Calculations on Ti2Pt2GeSi (space group P-4m2) with PET-OMat-S (machine-learned potential) yield a lowest optical phonon at the zone centre (negative if imaginary) of 105.8 cm⁻¹.
Calculations on In4P2AsSb (space group R3m) with MACE-MPA-0 (machine-learned potential) yield a lowest optical phonon at the zone centre (negative if imaginary) of 31.46 cm⁻¹.
Calculations on rutile MgF2 (space group P42/mnm) with r2SCAN+D3(BJ) yield a lowest optical phonon at the zone centre (negative if imaginary) of 79.05 cm⁻¹, a mean electronic relative permittivity of 1.954, a long-wavelength refractive index (mean over directions) of 1.398 and a birefringence (extraordinary less ordinary index) of 0.014. Experimentally, it has an electronic permittivity of 1.91 (rutile), a refractive index of 1.35 (at 4000 nm) and a size of the birefringence of 0.012 (single crystal, at 589.3 nm).
With r²SCAN, we obtain for hafnia (space group Pbca) a lowest optical phonon at the zone centre (negative if imaginary) of 79.18 cm⁻¹, a mean electronic relative permittivity of 4.558 and a long-wavelength refractive index (mean over directions) of 2.135. In the lab, HfO2 (phase not stated) shows an electronic permittivity of 4 (refractive index squared) and a refractive index of 1.95 (infrared).
Calculations on Cs2SiBrI5 (space group I4mm) with MACE-MPA-0 (machine-learned potential) yield a lowest optical phonon at the zone centre (negative if imaginary) of 13.40 cm⁻¹.
With GGA-PBE, we obtain for Ni6InAs (space group P4/mmm) a lowest optical phonon at the zone centre (negative if imaginary) of 116.8 cm⁻¹.
Calculations on Fe5Mn3 (space group Im-3m) with MEAM (force field) yield a lowest optical phonon at the zone centre (negative if imaginary) of 99.74 cm⁻¹.
Calculations on tetradymite-type Sb2SeTe2 with PBE+D3(BJ) yield a lowest optical phonon at the zone centre (negative if imaginary) of 49.43 cm⁻¹.
Calculations on ScGaAl2N4 (space group Pm) with PET-MAD-S 1.6 (machine-learned potential) yield a lowest optical phonon at the zone centre (negative if imaginary) of 157.8 cm⁻¹.
With GGA-PBEsol, we obtain for AuCu3-type ScIn3 (space group Pm-3m) a lowest optical phonon at the zone centre (negative if imaginary) of 90.28 cm⁻¹.
Calculations on TaNbMo2 (space group P2/m) with SevenNet-l3i5 (machine-learned potential) yield a lowest optical phonon at the zone centre (negative if imaginary) of 109.1 cm⁻¹.
Calculations on HfTi5N6 (space group P-1) with MACE-MPA-0 (machine-learned potential) yield a lowest optical phonon at the zone centre (negative if imaginary) of 128.4 cm⁻¹.
Calculations on HfTa3C2N2 (space group P3m1) with SevenNet-l3i5 (machine-learned potential) yield a lowest optical phonon at the zone centre (negative if imaginary) of 51.13 cm⁻¹.
Calculations on ScAl2N3 (space group P63mc) ([1-100], [11-20] shear strain component = +3.38%) with r²SCAN yield a lowest optical phonon at the zone centre (negative if imaginary) of 71.87 cm⁻¹, a mean electronic relative permittivity of 5.067 and a long-wavelength refractive index (mean over directions) of 2.251.
With GGA-PBE, we obtain for YPd3Ge (space group P4mm) a lowest optical phonon at the zone centre (negative if imaginary) of 50.60 cm⁻¹.
With DFT-LDA, we obtain for anatase-type zirconium dioxide a lowest optical phonon at the zone centre (negative if imaginary) of 117.8 cm⁻¹.
With MACE-MPA-0 (machine-learned potential), we obtain for a 2D sheet of ReSSe a lowest optical phonon at the zone centre (negative if imaginary) of 148.7 cm⁻¹.
Calculations on Zr2N2O (space group I4/mmm) (at 1.5 gigapascals) with DFT-LDA yield a lowest optical phonon at the zone centre (negative if imaginary) of 144.2 cm⁻¹.
With GGA-PBEsol, we obtain for Ga2PAs (space group P-4m2) (+1% biaxial strain parallel to (100), zero out-of-plane strain) a lowest optical phonon at the zone centre (negative if imaginary) of 69.29 cm⁻¹.
Calculations on WMoS4 (space group P-6m2) with PET-OMAD-S+D3(BJ) (machine-learned potential) yield a lowest optical phonon at the zone centre (negative if imaginary) of 37.19 cm⁻¹.
With r²SCAN, we obtain for SnSiGe2 (space group P-4m2) (uniaxial strain ∥ [001]: +3.6%, transverse dimensions constant) a lowest optical phonon at the zone centre (negative if imaginary) of 51.22 cm⁻¹.
With Stillinger-Weber (force field), we obtain for CdHgZnTe3 (space group P3m1) (-3.6% biaxial strain in the (0001) plane) a lowest optical phonon at the zone centre (negative if imaginary) of 36.21 cm⁻¹.
With r2SCAN+rVV10, we obtain for ZrPdS4 (space group P2/m) a lowest optical phonon at the zone centre (negative if imaginary) of -76.85 cm⁻¹.
Calculations on W2MoSi6 (space group C222) (at 5 gigapascals) with PET-OMat-S+D3(BJ) (machine-learned potential) yield a lowest optical phonon at the zone centre (negative if imaginary) of 151.9 cm⁻¹.
With GGA-PBEsol, we obtain for TeO3 (space group R-3c) (+2.25% shear strain between [0001] and [11-20]) a lowest optical phonon at the zone centre (negative if imaginary) of 196.8 cm⁻¹.
Calculations on Zn2STe (space group P3m1) ((11-20) in-plane biaxial strain of -2.25%) with PET-OMat-S (machine-learned potential) yield a lowest optical phonon at the zone centre (negative if imaginary) of 43.15 cm⁻¹.
Calculations on 3R-silver indium oxide with GGA-PBEsol yield a lowest optical phonon at the zone centre (negative if imaginary) of 82.82 cm⁻¹.
With GGA-PBEsol, we obtain for cubic perovskite BaMoO3 (space group Pm-3m) ((110) in-plane biaxial strain of +3%) a lowest optical phonon at the zone centre (negative if imaginary) of 107.3 cm⁻¹.
Calculations on a 2D sheet of Al4TeSe2S (uniaxial strain of +1% in the sheet plane, transverse to the shortest primitive vector) with GGA-PBEsol yield a lowest optical phonon at the zone centre (negative if imaginary) of 55.97 cm⁻¹.
With SevenNet-0 (machine-learned potential), we obtain for GaAlN2 (space group P3m1) a lowest optical phonon at the zone centre (negative if imaginary) of 179.8 cm⁻¹.
With CHGNet 0.3.0 (machine-learned potential), we obtain for CrAsO4 (space group I-4) (on the lattice of AlAsO4) a lowest optical phonon at the zone centre (negative if imaginary) of -154.0 cm⁻¹.
With PET-OMAD-S (machine-learned potential), we obtain for TiNbN2 (space group P-6m2) a lowest optical phonon at the zone centre (negative if imaginary) of 209.4 cm⁻¹.